DFT results

Crystal & Case & Method & Remark & Segregation energy from substitutional solution in bulk copper (negative when the solute is bound) [eV] \\
\hline
Ag at the Σ5 (310)[001] symmetric tilt grain boundary in fcc Cu & substituting on the most compressed Cu site, one solute atom per 0.81 nm² & r2SCAN & this method missed its lab check & -0.11 \\